With PBE0-D3(BJ)/SMD//B3LYP-D4, we obtain for the aqueous wet-etch step in which two HF together break the Si-O bond of the SiO₂ model Si(OH)F₂-OSi(OH)₃ (3 more waters included explicitly, 1 mol dm⁻³ etchant with its components already associated, proceeds associatively, not by the lowest path found) (remark: this method missed its lab check) a largest free energy barrier at 25 °C measured from the reactants or any preceding minimum of 38.2 kJ mol⁻¹.

Calculations on the aqueous cleavage of the Sn-O bond of SnF3-OSi(OH)3 (a cluster model of a silicate of Sn) by H3PO4 (3 further explicit waters, etchant at 1 mol/L, a path on which the metal first binds the new group) with PBE0-D3(BJ)/SMD//B3LYP-D4 (remark: this method missed its lab check; the metal has fewer neighbors than in many solids, so may react far more easily than its film; the metal may hold too few waters; ωB97M-V's barriers on metals are below measured ones; forms with a further bridge, which can be much lower, were left out) yield a largest free energy barrier at 25 °C measured from the reactants or any preceding minimum of 66.5 kJ mol⁻¹ and a log10 of the Eyring rate constant per bond (s⁻¹) at 25 °C and 1 M etchant of 1.1.

With LC-ωPBE-D3(BJ)/SMD//B3LYP-D4, we obtain for water-induced Si-O bond cleavage of the Si(CH₂CH₂CF₃)(OH)₂-OSiH₃ cluster (low-k film or silane monolayer model) in aqueous solution (extra explicit H2O: 3, medium: pure water, path: associative, not the lowest found) (remark: this method missed its lab check) a largest free energy barrier at 25 °C measured from the reactants or any preceding minimum of 104.5 kJ mol⁻¹.

Calculations on the aqueous-phase reaction of HF₂⁻ with SiH(SiH₃)₂-SiH₃ (Si cluster model) that breaks the Si-Si bond (1 further explicit water, [etchant] = 1 M, associative path, not the lowest found) with ωB97M-V/SMD//B3LYP-D4 (remark: this method missed its lab check; with so few waters the barrier may be far off) yield a largest free energy barrier at 25 °C measured from the reactants or any preceding minimum of 118.6 kJ mol⁻¹.

Calculations on the Si–Si oxidation reaction between the HO₂⁻ anion and the SiH₂(SiH₃)–SiH₃ molecular cluster model of silicon in water (2 additional explicit water molecules, 1 M etchant, stepwise oxidation, alternative to the lowest pathway found) with ωB97M-V/SMD//B3LYP-D4 (remark: this method missed its lab check) yield a largest free energy barrier at 25 °C measured from the reactants or any preceding minimum of 58.0 kJ mol⁻¹.

With PBE0-D3(BJ)/SMD//B3LYP-D4, we obtain for the aqueous cleavage of the Si-O bond of Si(OSiH3)2F-OSiH3 (a cluster model of SiO2) by acetic acid (3 further explicit waters, etchant at 1 mol/L, an alternative to the lowest path found, associative path) (remark: this method missed its lab check) a largest free energy barrier at 25 °C measured from the reactants or any preceding minimum of 84.5 kJ mol⁻¹.

With PBE0-D3(BJ)/SMD//B3LYP-D4, we obtain for the wet-etch step in which aqueous OH⁻ breaks the Si-H bond of the silicon model cluster Si(SiH₃)₃-H (4 additional explicit water molecules, 1 M etchant, associative mechanism) (remark: this method missed its lab check) a largest free energy barrier at 25 °C measured from the reactants or any preceding minimum of 70.8 kJ mol⁻¹ and a log10 of the Eyring rate constant per bond (s⁻¹) at 25 °C and 1 M etchant of 0.4.

Calculations on the aqueous cleavage of the Si-O bond of Si(OH)2-O in the ring Si(OH)2O(SiH2O)2 (a cluster model of strained SiO2) by H3PO4 with H3O⁺ (3 further explicit waters, etchant at 1 mol/L, its parts already together, an alternative to the lowest path found, associative path) with PBE0-D3(BJ)/SMD//B3LYP-D4 (remark: this method missed its lab check) yield a largest free energy barrier at 25 °C measured from the reactants or any preceding minimum of 75.1 kJ mol⁻¹.

With LC-ωPBE-D3(BJ)/SMD//B3LYP-D4, we obtain for the aqueous cleavage of the Si-O bond of Si(OH)₂-O in the ring Si(OH)₂O(SiH₂O)₂ (a cluster model of strained SiO₂) by HF with HCl (3 more waters included explicitly, 1 mol dm⁻³ etchant with its components already associated, proceeds associatively, not by the lowest path found) (remark: this method missed its lab check) a largest free energy barrier at 25 °C measured from the reactants or any preceding minimum of 66.6 kJ mol⁻¹.

Calculations on aqueous Si–H bond cleavage in Si(OH)₃-H by H2O with the assistance of NH₃ (microsolvated by 3 extra waters, 1 mol/L etchant, associative route, not the most favorable path found) with ωB97M-V/SMD//B3LYP-D4 (remark: this method missed its lab check) yield a largest free energy barrier at 25 °C measured from the reactants or any preceding minimum of 82.8 kJ mol⁻¹.

With ωB97M-V/SMD//B3LYP-D4, we obtain for HF-mediated Ga–As bond scission in the GaAs model cluster Ga(OH)₂(H₂O)-AsH₂ in water (no explicit water beyond the model, etchant concentration 1 mol·L⁻¹, initial binding of the new group at the metal) (remark: this method missed its lab check; the metal has fewer neighbors than in many solids, so may react far more easily than its film; the metal may hold too few waters; ωB97M-V's barriers on metals are below measured ones) a largest free energy barrier at 25 °C measured from the reactants or any preceding minimum of 88.3 kJ mol⁻¹ and a log10 of the Eyring rate constant per bond (s⁻¹) at 25 °C and 1 M etchant of -2.7.

With ωB97M-V/C-PCM//B3LYP-D4, we obtain for the aqueous cleavage of the Si-Ge bond of SiH-Ge at a corner of a ten-atom cage cut from silicon and capped with H, as on a (111) face, with Si elsewhere (a cluster model of SiGe) by F⁻ (3 additional explicit water molecules, 1 M etchant, associative mechanism) (remark: this method missed its lab check; ωB97M-V's barriers for Ge and SiGe are far above those from measured etch rates) a largest free energy barrier at 25 °C measured from the reactants or any preceding minimum of 86.8 kJ mol⁻¹ and a log10 of the Eyring rate constant per bond (s⁻¹) at 25 °C and 1 M etchant of -2.4.